Calculated properties

We ran r2SCAN+rVV10 on the reaction H(g) → H(surface) on H/Pd(111) with 22.9 H atoms nm⁻² adsorbed on the originally clean surface (0.79 nm² surface cell) (remark: this method missed its lab check; its electronic state is in doubt; r2SCAN+rVV10's magnetism here may be an artefact) and found that its average reaction energy from zero to this coverage is -2.75 eV.
We ran r2SCAN+rVV10 on the reaction F(g) → F(surface) on initially clean Ge(100)-p(2×2) with buckled dimers after adsorption of 9.4 F atoms per nm² (1.28 nm² surface cell) (remark: this method missed its lab check on metals; a rebuilt layer, which a real surface needn't reach) and found that its average reaction energy from zero to this coverage is -4.52 eV.